Within rev-vdW-DF2, CH₃O adsorbed on the Mo(110) surface with 2.3 preadsorbed EtCp ligands per nm² (surface cell area 1.75 nm²) is found to have a net charge of the adsorbed species by Bader analysis of -0.63 e, a work function shift upon adsorption of -0.10 eV and a top harmonic vibrational frequency of the adsorbed species of 3014 cm^-1.